First-principles data

Br2 H1 K1 (R-3m, No. 166)
functional: AM05
B_0: 8 GPa